Computed values

formula; symmetry; theory; crystallographic density Dx [g/cm^3]; signed distance to the hull of all other phases (positive above) [meV/atom]; E_coh [eV atom⁻¹]; DOS(EF) [per eV per atom]
W2O5F; P4/mmm; GGA-PBE; 6.76; -4; 6.46; 0.24